According to LAK, tetragonal Cs₂ScI₅ [P4/mmm] (uniaxial [001] strain of +0.75%) has an energy relative to the unstrained cell of 0.240 meV/atom and a uniaxial stress, positive in tension of 0.226 GPa.
According to r²SCAN, triclinic InGa₃Al₂As₂Sb₄ [P1] (uniaxial [010] strain of +2%) has an energy relative to the unstrained cell of 3.049 meV/atom and a uniaxial stress, positive in tension of 1.791 GPa.
At the HSE level, Re3Ir [Pm-3m] (+2% biaxial strain in the (001) plane) (remark: doubtful) shows an energy relative to the unstrained cell of 17.37 meV/atom.
At the PET-MAD-S 1.6 (machine-learned potential) level, Sn2Ge3Se5 [Immm] (+1.5% biaxial strain in the (001) plane) shows an energy relative to the unstrained cell of 3.277 meV/atom and a mean in-plane stress, positive in tension of 1.450 GPa.
At the PET-MAD-S 1.6 (machine-learned potential) level, monoclinic VWGe₄ [C2/m] (-2.4% biaxial strain parallel to (100), zero out-of-plane strain) shows an energy relative to the unstrained cell of 20.78 meV/atom and a mean in-plane stress, positive in tension of -10.02 GPa.
According to GGA-PBEsol, rhombohedral SrPd₄O₈ [R3̄m] (-1.5% (0001) biaxial strain) has an energy relative to the unstrained cell of 4.173 meV/atom and a mean in-plane stress, positive in tension of -3.104 GPa.
At the r²SCAN level, tetragonal PrSCl [P4/nmm] ([110], [001] shear strain component = +2.4%) (remark: doubtful) shows an energy relative to the unstrained cell of 1.278 meV/atom.
At the GGA-PBEsol level, cubic ordered Zr₀.₇₅Ti₀.₂₅O₂ [P4̄3m] (-1.2% (001) biaxial strain) shows an energy relative to the unstrained cell of 4.582 meV/atom and a mean in-plane stress, positive in tension of -5.479 GPa.
According to GGA-PBEsol, Ba2BiTaO6 [C2/m] (-3% uniaxial strain along [010]) has an energy relative to the unstrained cell of 7.087 meV/atom and a uniaxial stress, positive in tension of -4.735 GPa.
At the PET-OMAD-S (machine-learned potential) level, monoclinic YScNb₃C₄ [Cm] (+1.2% (001) biaxial strain) shows an energy relative to the unstrained cell of 4.831 meV/atom and a mean in-plane stress, positive in tension of 4.718 GPa.
According to GGA-PBEsol, α-Ga₂O₃ (+2.4% biaxial strain parallel to (101̄0), zero out-of-plane strain) has an energy relative to the unstrained cell of 15.48 meV/atom and a mean in-plane stress, positive in tension of 10.49 GPa.
According to GGA-PBEsol, cubic Ni₂GeS₄ [Fd3̄m] (+3% (001) biaxial strain) (remark: doubtful) has an energy relative to the unstrained cell of 6.636 meV/atom.
At the r²SCAN level, rhombohedral ordered Sn₀.₆Si₀.₄ [R3m] (uniaxial [112̄0] strain of -0.8%) shows an energy relative to the unstrained cell of 0.311 meV/atom and a uniaxial stress, positive in tension of -0.590 GPa.
At the GGA-PBEsol level, CaWO4 [I41/a] (+3% biaxial strain in the (100) plane) shows an energy relative to the unstrained cell of 7.350 meV/atom and a mean in-plane stress, positive in tension of 3.341 GPa.
At the GGA-PBEsol level, Cd5Hg3S8 [P3m1] (+1.6% biaxial strain in the (11-20) plane, other dimensions held) shows an energy relative to the unstrained cell of 4.643 meV/atom and a mean in-plane stress, positive in tension of 2.011 GPa.
According to EAM (force field), AuAl8 [I4/mmm] (-0.75% biaxial strain in the (100) plane) has an energy relative to the unstrained cell of 0.653 meV/atom and a mean in-plane stress, positive in tension of -0.851 GPa.
At the r²SCAN level, cubic BaSrAgBi [F4̄3m] (+2% biaxial strain parallel to (111), zero out-of-plane strain) shows an energy relative to the unstrained cell of 5.548 meV/atom and a mean in-plane stress, positive in tension of 1.328 GPa.
According to GGA-PBEsol, triclinic Rb₄SiO₄ [P1̄] (uniaxial [100] strain of -1%) has an energy relative to the unstrained cell of 0.326 meV/atom and a uniaxial stress, positive in tension of -0.461 GPa.
At the GGA-PBEsol level, elpasolite Cs₂NaYBr₆ [Fm3̄m] (-0.8% (001) biaxial strain) shows an energy relative to the unstrained cell of 0.714 meV/atom and a mean in-plane stress, positive in tension of -0.354 GPa.
At the Stillinger-Weber (force field) level, rhombohedral Cd₃Hg₂SSe₄ [R3m] (uniaxial [0001] strain of +1%) shows an energy relative to the unstrained cell of 0.672 meV/atom and a uniaxial stress, positive in tension of 0.794 GPa.
At the SevenNet-l3i5 (machine-learned potential) level, monoclinic Fe₃Pd₃Pt₂Ni₂ [Pm] ([100], [010] shear strain component = +1.8%) shows an energy relative to the unstrained cell of 0.758 meV/atom and a shear stress of 0.953 GPa.
At the PET-OMat-S (machine-learned potential) level, orthorhombic Co₅Al₆ [Immm] (uniaxial [100] strain of -0.8%) shows an energy relative to the unstrained cell of 0.668 meV/atom and a uniaxial stress, positive in tension of -2.166 GPa.
According to rev-vdW-DF2, trigonal Hf₂WS₂Se₄ [P3m1] (uniaxial [11̄00] strain of -2.4%) has an energy relative to the unstrained cell of 4.209 meV/atom and a uniaxial stress, positive in tension of -1.917 GPa.
At the PET-OMat-S (machine-learned potential) level, rhombohedral K₂MnGeF₆ [R3̄] (+2% (0001) biaxial strain) shows an energy relative to the unstrained cell of 3.653 meV/atom and a mean in-plane stress, positive in tension of 1.784 GPa.